{"compound": "orthorhombic FePt2Ni", "space_group": "Pmmm, orthorhombic", "method": "HISS", "magnetic moment [μB/atom]": 1.24}